Simulation summary

orthorhombic Sn2SbSe4 (space group Fdd2), (100)-oriented surface, 6.9 Å slab | DFT (PBEsol) | vacuum work function 5.1 eV
orthorhombic Nb3AsP2 (space group Fdd2), (010)-oriented surface, 10.7 Å slab | DFT (PBEsol) | surface energy 2.3 J m⁻²
tetragonal MnFe2PtNi12 (space group I4/mmm), Mn_Ni (q = 0) center (next to 4 Fe and 8 Ni), 32 atoms per supercell, pure elements as reference | SevenNet-0 (machine-learned potential) | defect formation enthalpy ΔH_f 0.1 eV
hafnon (HfSiO4) | hybrid DFT (HSE06) | cell length a 6.591 Å | c-axis lattice parameter 5.959 Å [expt.: a = 6.57, c = 5.96 Å (hafnon)]
monoclinic SnGe6Si (space group Cm), V_Ge (q = 0) center (site 1 of 12), 32 atoms per supercell, pure elements as reference | DFT (PBEsol) | defect formation enthalpy ΔH_f 1.8 eV
rhombohedral Sc2AsTe (space group R-3m) | r²SCAN+SOC | near-Fermi-level density of states (DOS, window half-width ≈ 0.4 eV) 0.455 states/eV per atom
tetragonal In4GaP3Sb2 (space group I-4m2), V_Sb (q = 0) center, 30 atoms per supercell, pure elements as reference | hybrid DFT (HSE06) (remark: doubtful: it includes the strain energy of another functional's geometry) | defect formation enthalpy ΔH_f 2.1 eV
monoclinic Ni3Co2Pt (space group Pm) | EAM (force field) | polycrystalline transverse sound velocity 2.357 km s⁻¹ | θ_D from elastic constants 350.4 K